Computed values

## triclinic Ge₄SeS₃ (#2), substitutional I impurity at the S site, ordered alloy, Wyckoff position 2i, coordinated by 3 Ge at an average distance of 2.43 Å
HSE06 results
r_min(I–Ge), charge state q = +1: 2.80 Å
off-center displacement of I (charge state +1): 0.13 Å
r_min(I–Ge), charge state q = 0: 2.83 Å
off-center displacement of I (charge state 0): 0.14 Å